Relaxed structures from a DFT study of the reaction O-Ga(NMe2)2* + H2O → O-Ga(NMe2)(OH)* + HNMe2 (co-reactant's ligand exchange; following O-H* + Ga(NMe2)3 → O-Ga(NMe2)2* + HNMe2; the grafted Ga is bonded to one O and one OH of the surface) on hydroxylated β-Ga2O3(010), with 5.8 terminal OH and 5.8 bridging OH per nm²

They can include metastable forms and reference structures, such as a clean host or a free molecule. Learned potentials proposed many of the starting structures, and made any amorphous part.

A slab (C4Ga49H45N2O89), relaxed in r2SCAN+rVV10 with the first 64 atoms held:
189
Lattice="11.595 0 0 -2.9132 11.8541 0 0 0 27.5" pbc="T T F"
H 0.086 2.013 6
H 5.876 2.017 6.003
H 3.481 5.823 6.08
H 9.279 5.826 6.08
H 0.776 6.104 6.14
H 6.575 6.106 6.142
H 3.143 9.469 6.338
H 8.938 9.467 6.337
O 2.661 6.245 6.366
O 8.458 6.245 6.366
O -0.102 5.953 6.536
O 5.697 5.956 6.538
O 2.764 10.25 6.752
O 8.56 10.249 6.75
O -0.211 1.915 6.909
O 5.583 1.913 6.912
H -0.789 7.461 7.334
H 5.008 7.463 7.335
H 4.661 0.448 7.402
H 10.461 0.448 7.402
H -1.98 11.414 7.382
H 3.818 11.414 7.382
H 4.384 3.201 7.571
H 10.173 3.206 7.567
Ga 0.117 4.928 8.009
Ga 5.914 4.929 8.009
Ga 2.827 6.977 7.999
Ga 8.624 6.977 8
O 1.466 0.061 8.066
O 7.262 0.062 8.067
O -1.32 7.886 8.054
O 4.476 7.888 8.054
O 1.3 11.826 8.138
O 7.098 11.827 8.137
O 1.547 3.789 8.156
O 7.344 3.789 8.156
O 4.306 3.982 8.152
O 10.102 3.982 8.155
O 1.374 8.075 8.206
O 7.172 8.075 8.206
Ga 1.709 9.922 8.244
Ga 7.506 9.922 8.244
Ga 1.116 1.959 8.26
Ga 6.912 1.959 8.261
Ga 2.921 4.041 9.534
Ga 8.717 4.042 9.535
Ga 4.236 1.048 9.644
Ga 10.034 1.049 9.644
O 2.686 2.036 9.598
O 8.483 2.036 9.598
O 0.06 5.902 9.586
O 5.857 5.903 9.587
O 2.857 5.961 9.554
O 8.654 5.961 9.554
Ga -0.03 7.827 9.558
Ga 5.768 7.827 9.558
O 0.17 9.834 9.603
O 5.967 9.835 9.604
Ga -1.381 10.825 9.586
Ga 4.416 10.825 9.586
O 2.834 9.941 9.747
O 8.632 9.941 9.747
O 0.026 1.931 9.768
O 5.823 1.93 9.769
O 4.156 3.987 11.048
O 9.95 3.98 11.039
O 1.545 3.857 11.133
O 7.338 3.852 11.117
Ga -0.036 4.843 11.072
Ga 5.766 4.856 11.085
Ga 2.908 7.011 11.067
Ga 8.7 7.011 11.073
O -1.285 7.886 11.052
O 4.522 7.877 11.069
O 1.333 8.015 11.142
O 4.27 0.037 11.18
O 10.074 0.034 11.18
Ga 1.326 1.876 11.214
Ga 7.127 1.869 11.206
O 7.13 8.01 11.156
Ga 1.55 9.981 11.208
Ga 7.349 9.976 11.22
O -1.403 11.817 11.152
O 4.394 11.809 11.153
Ga 8.767 4.05 12.54
O 8.571 2.049 12.627
O 2.768 2.072 12.643
Ga 2.992 4.058 12.56
O 0.067 5.912 12.569
O 5.86 5.894 12.605
O 2.837 5.976 12.591
O 8.634 5.968 12.588
Ga -0.126 7.82 12.593
Ga 5.675 7.806 12.639
Ga 4.335 1.067 12.708
Ga 10.149 1.055 12.715
O 0.16 1.93 12.728
O 5.948 1.926 12.721
O 0.089 9.804 12.653
O 5.901 9.788 12.667
O 2.711 9.927 12.747
Ga -1.486 10.811 12.7
Ga 4.327 10.793 12.695
O 8.507 9.933 12.761
O 4.268 3.977 14.017
O 10.086 3.999 13.96
O 7.414 3.882 14.098
Ga 0.061 4.921 14.094
Ga 5.859 4.872 14.126
Ga 2.863 7.008 14.114
O -1.378 7.822 14.077
O 4.474 7.84 14.124
O 1.492 0.013 14.221
O 4.277 0.041 14.236
O 10.071 0.031 14.242
Ga 1.407 1.924 14.23
Ga 7.209 1.909 14.19
O 1.603 3.909 14.177
Ga 8.629 6.922 14.159
O 1.274 7.966 14.183
Ga 7.227 9.94 14.248
Ga 1.426 9.959 14.216
O 4.375 11.838 14.219
O 7.097 7.946 14.264
Ga 3.144 4.014 15.521
Ga 9.009 3.979 15.475
O 2.81 2.155 15.61
O 8.567 2.159 15.594
O -0.026 5.944 15.64
O 2.754 5.898 15.616
Ga -0.252 7.847 15.624
O 0.022 9.731 15.579
O 5.844 9.726 15.622
O 0.06 1.953 15.67
O 5.9 2.002 15.718
O 5.749 5.842 15.69
O 8.531 5.802 15.658
Ga 4.266 1.069 15.771
Ga 10.018 1.063 15.778
Ga 5.597 7.818 15.814
O 2.721 9.987 15.772
O 8.558 10.044 15.785
Ga 4.419 10.836 15.768
Ga -1.351 10.912 15.784
H -0.05 2.758 16.22
H -0.469 5.32 16.291
H 5.205 5.31 16.338
H 3.305 6.424 16.273
H 6.472 1.641 16.427
H 2.193 10.528 16.423
H 8.016 10.578 16.436
H 3.449 8.521 16.525
H 9.295 8.746 16.613
O 10.366 3.987 16.796
O 3.979 7.778 16.859
O -1.788 7.958 16.914
O 4.147 4.271 17.069
H 1.854 7.388 17.195
O 4.458 0.028 17.26
O 7.337 0.005 17.28
O 10.19 0.031 17.255
Ga 8.477 6.673 17.3
O 0.988 7.815 17.312
H 4.53 3.465 17.425
O -1.139 11.637 17.421
H 1.171 8.738 17.531
H 1.12 0.464 17.61
H 10.042 4.473 17.605
N 6.773 7.575 17.599
H 6.399 11.742 17.643
H 0.637 11.761 17.612
H 7.573 9.54 17.838
H 3.586 11.759 17.753
H 5.908 5.68 18.115
H 7.689 3.957 18.199
C 6.935 8.837 18.352
C 6.029 6.677 18.528
H 5.956 9.304 18.496
N 9.075 5.491 18.635
H 5.04 7.089 18.718
C 8.248 4.363 19.049
H 7.368 8.641 19.341
H 8.881 3.552 19.434
H -1.175 6.899 19.425
H 6.573 6.596 19.474
H 7.523 4.619 19.833
C 9.79 6.074 19.763
H -1.156 5.323 20.23
H 9.113 6.452 20.545

A slab (C4Ga49H45N2O89), relaxed in r2SCAN+rVV10 with the first 64 atoms held:
189
Lattice="11.595 0 0 -2.9132 11.8541 0 0 0 27.5" pbc="T T F"
H 0.086 2.013 6
H 5.876 2.017 6.003
H 3.481 5.823 6.08
H 9.279 5.826 6.08
H 0.776 6.104 6.14
H 6.575 6.106 6.142
H 3.143 9.469 6.338
H 8.938 9.467 6.337
O 2.661 6.245 6.366
O 8.458 6.245 6.366
O -0.102 5.953 6.536
O 5.697 5.956 6.538
O 2.764 10.25 6.752
O 8.56 10.249 6.75
O -0.211 1.915 6.909
O 5.583 1.913 6.912
H -0.789 7.461 7.334
H 5.008 7.463 7.335
H 4.661 0.448 7.402
H 10.461 0.448 7.402
H -1.98 11.414 7.382
H 3.818 11.414 7.382
H 4.384 3.201 7.571
H 10.173 3.206 7.567
Ga 0.117 4.928 8.009
Ga 5.914 4.929 8.009
Ga 2.827 6.977 7.999
Ga 8.624 6.977 8
O 1.466 0.061 8.066
O 7.262 0.062 8.067
O -1.32 7.886 8.054
O 4.476 7.888 8.054
O 1.3 11.826 8.138
O 7.098 11.827 8.137
O 1.547 3.789 8.156
O 7.344 3.789 8.156
O 4.306 3.982 8.152
O 10.102 3.982 8.155
O 1.374 8.075 8.206
O 7.172 8.075 8.206
Ga 1.709 9.922 8.244
Ga 7.506 9.922 8.244
Ga 1.116 1.959 8.26
Ga 6.912 1.959 8.261
Ga 2.921 4.041 9.534
Ga 8.717 4.042 9.535
Ga 4.236 1.048 9.644
Ga 10.034 1.049 9.644
O 2.686 2.036 9.598
O 8.483 2.036 9.598
O 0.06 5.902 9.586
O 5.857 5.903 9.587
O 2.857 5.961 9.554
O 8.654 5.961 9.554
Ga -0.03 7.827 9.558
Ga 5.768 7.827 9.558
O 0.17 9.834 9.603
O 5.967 9.835 9.604
Ga -1.381 10.825 9.586
Ga 4.416 10.825 9.586
O 2.834 9.941 9.747
O 8.632 9.941 9.747
O 0.026 1.931 9.768
O 5.823 1.93 9.769
O 4.154 3.985 11.046
O 9.948 3.974 11.038
O 7.337 3.846 11.12
O 1.543 3.856 11.13
Ga -0.04 4.839 11.065
Ga 5.766 4.846 11.072
Ga 2.905 7.012 11.069
Ga 8.699 7.009 11.075
O -1.287 7.886 11.051
O 4.517 7.88 11.063
O 1.335 8.019 11.142
O 4.27 0.041 11.186
O 10.075 0.035 11.18
Ga 1.33 1.872 11.212
Ga 7.126 1.861 11.212
O 7.129 8.012 11.156
Ga 1.554 9.986 11.214
Ga 7.349 9.978 11.216
O -1.402 11.816 11.153
O 4.396 11.803 11.161
Ga 8.764 4.039 12.541
O 8.568 2.044 12.637
O 2.77 2.075 12.649
Ga 2.982 4.06 12.55
O 0.062 5.915 12.556
O 5.865 5.9 12.578
O 2.832 5.977 12.594
O 8.633 5.959 12.588
Ga -0.121 7.824 12.589
Ga 5.669 7.81 12.626
Ga 4.338 1.065 12.722
Ga 10.148 1.057 12.716
O 0.159 1.936 12.72
O 5.956 1.916 12.726
O 0.094 9.802 12.656
O 5.899 9.789 12.669
Ga -1.48 10.808 12.702
Ga 4.328 10.802 12.717
O 2.713 9.934 12.759
O 8.509 9.934 12.756
O 4.263 4.016 14.006
O 10.084 3.994 13.956
O 7.413 3.878 14.11
Ga 0.055 4.92 14.075
Ga 5.87 4.881 14.088
Ga 2.864 6.991 14.128
O -1.376 7.82 14.071
O 4.479 7.814 14.12
O 1.487 0.013 14.22
O 10.063 0.031 14.241
Ga 1.39 1.925 14.227
Ga 7.203 1.897 14.224
O 1.608 3.929 14.165
Ga 8.638 6.909 14.16
O 1.282 7.957 14.186
Ga 7.236 9.942 14.238
Ga 1.438 9.963 14.234
O 4.268 0.043 14.254
O 7.108 7.935 14.257
O 4.355 11.831 14.259
Ga 3.15 4.011 15.495
Ga 9.024 3.97 15.48
O 0.028 1.969 15.635
O 5.819 1.995 15.628
O 2.757 2.172 15.616
O 8.562 2.16 15.615
O -0.035 5.932 15.623
Ga -0.259 7.859 15.618
O 0.027 9.733 15.571
O 5.861 9.715 15.601
O 5.792 5.845 15.658
O 8.556 5.797 15.67
O 2.777 5.905 15.694
Ga 4.206 1.071 15.795
Ga 10.005 1.05 15.786
Ga 5.656 7.817 15.785
O 2.724 9.967 15.807
O 8.565 10.029 15.774
Ga 4.43 10.817 15.808
Ga -1.348 10.909 15.785
H -0.057 2.758 16.21
H 5.805 2.75 16.236
H -0.482 5.298 16.268
H 5.28 5.319 16.321
H 3.398 6.479 16.289
H 8.028 10.57 16.424
H 2.21 10.528 16.459
H 3.513 8.474 16.558
H 9.303 8.75 16.606
O 10.379 3.99 16.805
O 4.06 7.726 16.849
O 4.407 4.022 16.922
H 1.648 6.945 16.895
O -1.769 7.971 16.912
O 1.048 7.655 17.2
O 4.463 0.03 17.261
O 10.252 0.025 17.258
Ga 8.522 6.674 17.309
H 1.59 8.445 17.327
O -1.164 11.644 17.418
O 4.607 11.583 17.431
H 10.063 4.488 17.611
N 6.814 7.558 17.598
H 6.458 11.714 17.643
H 6.719 0.193 17.701
H 0.987 0.33 17.656
H 0.67 11.733 17.655
H 4.038 3.967 17.807
H 7.595 9.528 17.848
H 5.998 5.644 18.099
H 7.762 3.965 18.334
C 6.951 8.823 18.354
C 6.078 6.646 18.514
H 5.968 9.286 18.477
N 9.154 5.521 18.656
H 5.077 7.035 18.693
C 8.351 4.408 19.143
H -1.053 6.946 19.333
H 7.37 8.631 19.349
H 9.003 3.616 19.535
H 6.609 6.576 19.468
C 9.931 6.133 19.727
H 7.657 4.69 19.947
H -0.992 5.391 20.178
H 9.3 6.534 20.535

A slab (C4Ga49H45N2O89), relaxed in r2SCAN+rVV10 with the first 64 atoms held:
189
Lattice="11.595 0 0 -2.9132 11.8541 0 0 0 27.5" pbc="T T F"
H 0.086 2.013 6
H 5.876 2.017 6.003
H 3.481 5.823 6.08
H 9.279 5.826 6.08
H 0.776 6.104 6.14
H 6.575 6.106 6.142
H 3.143 9.469 6.338
H 8.938 9.467 6.337
O 2.661 6.245 6.366
O 8.458 6.245 6.366
O -0.102 5.953 6.536
O 5.697 5.956 6.538
O 2.764 10.25 6.752
O 8.56 10.249 6.75
O -0.211 1.915 6.909
O 5.583 1.913 6.912
H -0.789 7.461 7.334
H 5.008 7.463 7.335
H 4.661 0.448 7.402
H 10.461 0.448 7.402
H -1.98 11.414 7.382
H 3.818 11.414 7.382
H 4.384 3.201 7.571
H 10.173 3.206 7.567
Ga 0.117 4.928 8.009
Ga 5.914 4.929 8.009
Ga 2.827 6.977 7.999
Ga 8.624 6.977 8
O 1.466 0.061 8.066
O 7.262 0.062 8.067
O -1.32 7.886 8.054
O 4.476 7.888 8.054
O 1.3 11.826 8.138
O 7.098 11.827 8.137
O 1.547 3.789 8.156
O 7.344 3.789 8.156
O 4.306 3.982 8.152
O 10.102 3.982 8.155
O 1.374 8.075 8.206
O 7.172 8.075 8.206
Ga 1.709 9.922 8.244
Ga 7.506 9.922 8.244
Ga 1.116 1.959 8.26
Ga 6.912 1.959 8.261
Ga 2.921 4.041 9.534
Ga 8.717 4.042 9.535
Ga 4.236 1.048 9.644
Ga 10.034 1.049 9.644
O 2.686 2.036 9.598
O 8.483 2.036 9.598
O 0.06 5.902 9.586
O 5.857 5.903 9.587
O 2.857 5.961 9.554
O 8.654 5.961 9.554
Ga -0.03 7.827 9.558
Ga 5.768 7.827 9.558
O 0.17 9.834 9.603
O 5.967 9.835 9.604
Ga -1.381 10.825 9.586
Ga 4.416 10.825 9.586
O 2.834 9.941 9.747
O 8.632 9.941 9.747
O 0.026 1.931 9.768
O 5.823 1.93 9.769
O 4.154 3.979 11.047
O 9.948 3.976 11.04
O 7.337 3.849 11.121
O 1.543 3.853 11.131
Ga -0.038 4.839 11.066
Ga 5.763 4.844 11.071
Ga 2.905 7.01 11.069
Ga 8.697 7.011 11.073
O -1.286 7.884 11.055
O 4.516 7.879 11.062
O 1.334 8.017 11.143
O 4.272 0.039 11.185
O 10.072 0.039 11.18
Ga 1.33 1.872 11.213
Ga 7.126 1.864 11.215
O 7.127 8.012 11.151
Ga 1.554 9.984 11.215
Ga 7.346 9.981 11.211
O -1.398 11.816 11.154
O 4.392 11.806 11.161
Ga 8.765 4.047 12.542
O 8.563 2.055 12.637
Ga 2.985 4.052 12.554
O 0.065 5.911 12.56
O 5.862 5.897 12.577
O 2.834 5.969 12.59
O 8.633 5.967 12.59
Ga -0.121 7.819 12.592
Ga 5.67 7.81 12.624
Ga 4.343 1.062 12.72
Ga 10.143 1.069 12.713
O 0.164 1.928 12.724
O 5.955 1.922 12.73
O 2.772 2.067 12.655
O 0.09 9.797 12.658
O 5.893 9.794 12.66
O 8.507 9.931 12.743
Ga -1.483 10.809 12.702
Ga 4.322 10.807 12.718
O 2.71 9.931 12.761
O 4.272 4.012 14.012
O 10.085 3.997 13.956
O 7.414 3.889 14.127
Ga 0.063 4.91 14.078
Ga 5.872 4.894 14.095
Ga 2.87 6.98 14.124
O -1.363 7.813 14.092
O 4.479 7.808 14.116
O 4.264 0.032 14.246
O 10.043 0.044 14.232
Ga 1.39 1.909 14.235
Ga 7.197 1.903 14.233
O 1.617 3.919 14.164
Ga 8.635 6.937 14.153
O 1.29 7.947 14.18
O 7.087 7.933 14.231
Ga 1.429 9.955 14.233
Ga 7.219 9.953 14.217
O -1.426 11.847 14.239
O 4.338 11.836 14.261
Ga 3.155 4.001 15.497
Ga 9.022 3.982 15.478
O 0.023 1.971 15.63
O 5.811 1.972 15.647
O 2.75 2.164 15.63
O 8.56 2.167 15.615
O 0 5.91 15.635
Ga -0.221 7.827 15.62
O 0.021 9.704 15.576
O 5.837 9.725 15.584
O 8.596 5.836 15.665
O 2.801 5.896 15.689
O 5.827 5.854 15.675
O 8.507 9.986 15.703
Ga 4.192 1.051 15.788
Ga 10.002 1.05 15.786
Ga 5.67 7.832 15.775
O 2.706 9.968 15.821
Ga -1.412 10.814 15.768
Ga 4.412 10.825 15.81
H -0.05 2.75 16.218
H 5.755 2.752 16.224
H -0.475 5.289 16.278
H 5.307 5.332 16.333
H 3.424 6.469 16.281
H 7.978 10.494 16.37
H 2.184 10.535 16.466
H 3.546 8.471 16.555
O 10.37 4.004 16.809
O 4.085 7.718 16.842
O 4.427 4.018 16.914
H 1.703 6.949 16.91
O -1.608 7.808 17.069
O 1.144 7.706 17.171
H 1.72 8.483 17.166
O 4.392 0.002 17.256
O 10.245 0.043 17.268
Ga 8.501 6.663 17.314
O 4.593 11.58 17.439
O -1.257 11.416 17.469
H 10.001 4.453 17.622
N 6.842 7.619 17.605
H -1.592 8.627 17.578
H 0.59 11.674 17.619
H 0.873 0.058 17.739
H 6.72 0.217 17.702
H 6.45 11.741 17.653
H 4.075 3.896 17.799
H 7.808 9.504 17.834
H 7.52 3.966 18.003
H 5.838 5.803 18.135
C 7.066 8.891 18.327
H 6.132 9.457 18.388
N 8.953 5.386 18.632
C 6.065 6.78 18.556
H 5.128 7.277 18.797
C 8.063 4.267 18.907
H 8.638 3.393 19.241
H 7.412 8.691 19.349
H 6.64 6.629 19.475
H -1.281 6.657 19.599
H 7.313 4.487 19.681
C 9.611 5.857 19.84
H 10.18 5.043 20.308
H 8.904 6.233 20.597

A slab (C4Ga49H45N2O89), relaxed in r2SCAN+rVV10 with the first 64 atoms held:
189
Lattice="11.595 0 0 -2.9132 11.8541 0 0 0 27.5" pbc="T T F"
H 0.086 2.013 6
H 5.876 2.017 6.003
H 3.481 5.823 6.08
H 9.279 5.826 6.08
H 0.776 6.104 6.14
H 6.575 6.106 6.142
H 3.143 9.469 6.338
H 8.938 9.467 6.337
O 2.661 6.245 6.366
O 8.458 6.245 6.366
O -0.102 5.953 6.536
O 5.697 5.956 6.538
O 2.764 10.25 6.752
O 8.56 10.249 6.75
O -0.211 1.915 6.909
O 5.583 1.913 6.912
H -0.789 7.461 7.334
H 5.008 7.463 7.335
H 4.661 0.448 7.402
H 10.461 0.448 7.402
H -1.98 11.414 7.382
H 3.818 11.414 7.382
H 4.384 3.201 7.571
H 10.173 3.206 7.567
Ga 0.117 4.928 8.009
Ga 5.914 4.929 8.009
Ga 2.827 6.977 7.999
Ga 8.624 6.977 8
O 1.466 0.061 8.066
O 7.262 0.062 8.067
O -1.32 7.886 8.054
O 4.476 7.888 8.054
O 1.3 11.826 8.138
O 7.098 11.827 8.137
O 1.547 3.789 8.156
O 7.344 3.789 8.156
O 4.306 3.982 8.152
O 10.102 3.982 8.155
O 1.374 8.075 8.206
O 7.172 8.075 8.206
Ga 1.709 9.922 8.244
Ga 7.506 9.922 8.244
Ga 1.116 1.959 8.26
Ga 6.912 1.959 8.261
Ga 2.921 4.041 9.534
Ga 8.717 4.042 9.535
Ga 4.236 1.048 9.644
Ga 10.034 1.049 9.644
O 2.686 2.036 9.598
O 8.483 2.036 9.598
O 0.06 5.902 9.586
O 5.857 5.903 9.587
O 2.857 5.961 9.554
O 8.654 5.961 9.554
Ga -0.03 7.827 9.558
Ga 5.768 7.827 9.558
O 0.17 9.834 9.603
O 5.967 9.835 9.604
Ga -1.381 10.825 9.586
Ga 4.416 10.825 9.586
O 2.834 9.941 9.747
O 8.632 9.941 9.747
O 0.026 1.931 9.768
O 5.823 1.93 9.769
O 9.949 3.973 11.039
O -1.296 7.891 11.034
O 7.335 3.848 11.123
O 1.544 3.852 11.141
O 4.147 3.986 11.062
Ga -0.035 4.834 11.065
Ga 5.76 4.847 11.078
Ga 2.906 7 11.079
Ga 8.69 7.015 11.064
O 4.515 7.871 11.063
O 1.335 8.017 11.135
O 7.121 8.01 11.148
O 4.277 0.043 11.186
O 10.067 0.04 11.18
Ga 1.332 1.876 11.214
Ga 7.123 1.868 11.219
Ga 1.558 9.99 11.211
Ga 7.34 9.98 11.208
O -1.395 11.817 11.152
O 4.392 11.812 11.16
Ga 8.767 4.043 12.541
Ga -0.12 7.828 12.545
Ga 2.994 4.053 12.596
O 0.056 5.924 12.552
O 5.845 5.886 12.594
O 2.821 5.974 12.607
O 8.621 5.956 12.57
Ga 5.659 7.806 12.633
Ga 4.346 1.065 12.723
Ga 10.145 1.058 12.719
O 0.167 1.912 12.728
O 5.958 1.929 12.739
O 2.772 2.063 12.653
O 8.571 2.06 12.652
O 0.094 9.796 12.656
O 5.891 9.795 12.653
O 2.722 9.925 12.746
O 8.504 9.934 12.732
Ga -1.484 10.805 12.695
Ga 4.327 10.813 12.717
O 10.1 4.034 13.959
O -1.424 7.843 14.012
O 7.413 3.902 14.149
O 4.231 4.007 14.077
Ga 0.087 4.935 14.075
Ga 5.831 4.878 14.117
Ga 8.591 6.925 14.122
O 4.462 7.841 14.119
O 4.276 0.01 14.232
O 10.052 0.022 14.235
Ga 1.409 1.897 14.227
O 1.598 3.905 14.179
Ga 2.871 6.977 14.153
O 7.067 7.933 14.204
O 1.273 7.954 14.171
Ga 1.464 9.947 14.228
Ga 7.221 9.934 14.21
O -1.425 11.826 14.242
Ga 7.203 1.911 14.251
O 4.355 11.841 14.261
Ga 9.033 3.999 15.47
Ga -0.292 7.859 15.477
O 0.025 1.956 15.633
O 2.784 2.106 15.595
O 8.6 2.183 15.624
Ga 3.082 4.009 15.626
O 0.049 6.007 15.624
O 0.041 9.681 15.612
O 5.857 9.722 15.595
O 5.842 1.956 15.668
O 2.81 5.906 15.671
O 5.846 5.885 15.673
O 8.648 5.867 15.663
O 8.54 9.924 15.692
Ga 4.232 1.021 15.781
Ga 10.006 1.018 15.789
Ga 5.615 7.838 15.787
O 2.729 9.948 15.779
Ga -1.4 10.814 15.776
Ga 4.416 10.81 15.804
H -0.16 2.8 16.09
H 5.708 2.764 16.205
H -0.489 5.432 16.248
H 5.32 5.343 16.32
H 3.312 6.488 16.345
H 7.999 10.4 16.366
H 2.195 10.425 16.471
H 3.476 8.441 16.707
O 10.444 4.074 16.784
O 4.537 3.991 16.881
O 4.083 7.711 16.901
O -1.453 7.782 17.106
O 10.267 0.031 17.281
H 1.655 2.833 17.266
O 1.726 3.801 17.316
H 0.81 4.13 17.252
Ga 8.559 6.7 17.312
O 1.489 11.841 17.261
O 4.613 11.584 17.422
H -1.483 8.647 17.535
O -1.308 11.439 17.47
H 10.039 4.517 17.604
N 6.895 7.634 17.617
H 0.612 11.68 17.648
H 6.739 0.219 17.689
H 6.473 11.72 17.665
H -2.16 11.816 17.731
H 4.221 3.989 17.789
H 7.582 3.978 17.942
H 7.825 9.536 17.893
H 5.952 5.781 18.12
C 7.081 8.902 18.356
H 6.136 9.45 18.398
N 9.031 5.379 18.592
C 6.139 6.759 18.556
C 8.131 4.258 18.848
H 5.181 7.223 18.783
H 8.703 3.376 19.162
H 7.404 8.701 19.386
H 6.706 6.62 19.483
H 7.388 4.47 19.628
H -1.211 6.632 19.598
C 9.683 5.824 19.816
H 10.252 5.001 20.267
H 8.969 6.178 20.575

A slab (C2Ga49H38NO89), relaxed in r2SCAN+rVV10 with the first 64 atoms held:
179
Lattice="11.595 0 0 -2.9132 11.8541 0 0 0 27.5" pbc="T T F"
H 0.086 2.013 6
H 5.876 2.017 6.003
H 3.481 5.823 6.08
H 9.279 5.826 6.08
H 0.776 6.104 6.14
H 6.575 6.106 6.142
H 3.143 9.469 6.338
H 8.938 9.467 6.337
O 2.661 6.245 6.366
O 8.458 6.245 6.366
O -0.102 5.953 6.536
O 5.697 5.956 6.538
O 2.764 10.25 6.752
O 8.56 10.249 6.75
O -0.211 1.915 6.909
O 5.583 1.913 6.912
H -0.789 7.461 7.334
H 5.008 7.463 7.335
H 4.661 0.448 7.402
H 10.461 0.448 7.402
H -1.98 11.414 7.382
H 3.818 11.414 7.382
H 4.384 3.201 7.571
H 10.173 3.206 7.567
Ga 0.117 4.928 8.009
Ga 5.914 4.929 8.009
Ga 2.827 6.977 7.999
Ga 8.624 6.977 8
O 1.466 0.061 8.066
O 7.262 0.062 8.067
O -1.32 7.886 8.054
O 4.476 7.888 8.054
O 1.3 11.826 8.138
O 7.098 11.827 8.137
O 1.547 3.789 8.156
O 7.344 3.789 8.156
O 4.306 3.982 8.152
O 10.102 3.982 8.155
O 1.374 8.075 8.206
O 7.172 8.075 8.206
Ga 1.709 9.922 8.244
Ga 7.506 9.922 8.244
Ga 1.116 1.959 8.26
Ga 6.912 1.959 8.261
Ga 2.921 4.041 9.534
Ga 8.717 4.042 9.535
Ga 4.236 1.048 9.644
Ga 10.034 1.049 9.644
O 2.686 2.036 9.598
O 8.483 2.036 9.598
O 0.06 5.902 9.586
O 5.857 5.903 9.587
O 2.857 5.961 9.554
O 8.654 5.961 9.554
Ga -0.03 7.827 9.558
Ga 5.768 7.827 9.558
O 0.17 9.834 9.603
O 5.967 9.835 9.604
Ga -1.381 10.825 9.586
Ga 4.416 10.825 9.586
O 2.834 9.941 9.747
O 8.632 9.941 9.747
O 0.026 1.931 9.768
O 5.823 1.93 9.769
O 9.954 3.974 11.045
O -1.288 7.881 11.04
O 1.543 3.849 11.135
O 7.34 3.848 11.125
O 4.148 3.982 11.051
Ga -0.034 4.842 11.076
Ga 5.763 4.841 11.072
Ga 2.909 7 11.079
Ga 8.69 7.015 11.059
O 4.511 7.881 11.056
O 1.336 8.012 11.143
O 7.123 8.015 11.134
O 4.275 0.043 11.189
O 10.069 0.051 11.186
Ga 1.329 1.87 11.214
Ga 7.124 1.87 11.219
Ga 1.555 9.989 11.219
Ga 7.336 9.99 11.202
O -1.395 11.814 11.157
O 4.386 11.815 11.155
O 8.571 2.062 12.648
Ga 8.781 4.045 12.552
Ga 2.982 4.055 12.565
O 0.063 5.895 12.587
O 5.846 5.894 12.576
O 2.83 5.975 12.608
O 8.626 5.96 12.564
Ga -0.108 7.807 12.552
Ga 5.665 7.816 12.608
O 5.88 9.816 12.634
Ga 4.352 1.06 12.731
Ga 10.142 1.066 12.728
O 0.166 1.925 12.74
O 5.961 1.927 12.739
O 2.772 2.056 12.661
O 0.098 9.789 12.665
O 8.494 9.951 12.723
Ga -1.48 10.797 12.703
Ga 4.313 10.82 12.714
O 2.708 9.932 12.762
O 4.279 3.993 14.014
O 10.084 4.007 14.003
O -1.387 7.825 14.01
O 7.414 3.898 14.146
Ga 0.074 4.888 14.119
Ga 5.862 4.896 14.1
Ga 8.593 6.981 14.089
O 4.449 7.824 14.104
O 7.038 7.948 14.121
Ga 1.413 1.887 14.221
O 1.635 3.918 14.159
Ga 2.858 6.969 14.164
O 1.273 7.938 14.195
Ga 7.203 9.982 14.199
O 4.258 0.029 14.258
O 10.077 0.06 14.269
Ga 7.21 1.905 14.252
Ga 1.449 9.954 14.253
O -1.428 11.806 14.258
O 4.347 11.848 14.252
Ga 3.174 3.998 15.514
Ga 8.957 4.032 15.49
Ga -0.274 7.826 15.493
O 5.823 9.746 15.536
O 2.749 2.156 15.638
O 8.603 2.186 15.612
O 8.632 5.93 15.601
O 0.038 9.667 15.637
O 8.595 9.785 15.558
O 0.072 2.029 15.677
O 5.821 1.954 15.665
O 0.051 5.943 15.669
O 2.834 5.885 15.696
O 5.88 5.879 15.661
Ga 5.649 7.848 15.669
Ga 4.196 1.037 15.811
Ga 10.038 1.059 15.828
O 2.729 9.935 15.784
Ga -1.438 10.768 15.792
Ga 4.397 10.83 15.804
H 5.755 2.735 16.244
H 5.37 5.385 16.348
H 8.16 9.373 16.33
H -0.476 5.455 16.357
H 3.401 6.405 16.357
H 0.611 1.84 16.461
H 2.189 10.373 16.487
O 4.473 4.004 16.896
O 9.973 4.376 17.029
O 4.347 7.556 17.008
O 7.234 7.95 17.013
O -1.363 7.676 17.127
H 3.78 8.321 17.152
O 4.339 0.003 17.286
Ga 8.601 6.645 17.297
O 10.282 0.311 17.444
O -1.449 11.585 17.398
O 4.609 11.584 17.425
H 10.195 3.628 17.59
H 6.75 0.237 17.697
H -1.269 8.412 17.743
H -2.373 11.713 17.685
H 0.552 11.733 17.688
H 9.407 0.041 17.775
H 4.155 4.004 17.802
H 6.832 8.203 17.853
H 6.169 6.117 18.711
N 8.256 6.129 19.021
H 6.847 4.523 19.103
C 6.931 5.605 19.304
H -1.329 5.831 19.548
H 9.268 4.373 19.687
C 9.272 5.468 19.812
H 6.685 5.756 20.363
H 9.108 5.674 20.877
